First-principles data

[HSE06 on r²SCAN+rVV10 geometries] polar orthorhombic (Pca21) HfO₂ with Ca on 3.12% of the cation sites and compensating vacancies on 1.56% of the O sites, (111) film at +2% biaxial strain, one quasi-random Hf31CaO63 cell, uniform polarization reversal with the polar and spacer layers swapping roles (remark: another path to the same state is lower): calculated band gap (at the transition state) = 5.46 eV
[PBEsol ΔSCF on HSE06 geometries] SiO2 on Si(001) (model 4), Si atom (bonded to 4 O at 1.60 to 1.63 Å; 3.0 Å from the defect's centre; 5.7 Å into the amorphous SiO2 from the interface) at a Si dangling bond (backed by three O) (charge 0; spin moment 1 μB; 3.3 Å into the amorphous SiO2 from the interface) in a stack (remark: atoms' shifts narrowly missed their lab check; one small model of the interface; the mean of any spin-split line; the frozen core made Si's shifts 12% too large in test molecules; includes this model's interface dipole): core-level Si 2p binding-energy shift (relative to the mean line inside the Si without the defect) = 3.51 eV